compound	symmetry	system	theory	remark	conduction-band effective mass [m₀]
rhombohedral indium bismuth selenide InBiSe2	R3m, No. 160	uniaxial strain ε = +1.5% along [1-100]	TASK	-	0.28
C14H12N2S4	P-1	-	HSE06+D3(BJ)	doubtful	2.16
MgScNO	Pbcm	at 4.5 GPa	LAK	-	0.69
tetragonal Ca2Li2STeF2	P4mm, No. 99	-	GLLB-SC	-	0.47
cubic ordered Sr0.75Ca0.25O	Pm-3m, No. 221	-	r²SCAN	-	0.54
CsMgBiBr6	P-31c	-	r²SCAN	-	1.14
orthorhombic Cr2OSBr2	Pmmn, No. 59	-	r²SCAN+rVV10	-	1.45
gamma-tellurium(IV) oxide	-	uniaxial strain ε = -1% along [001]	SG4	-	0.60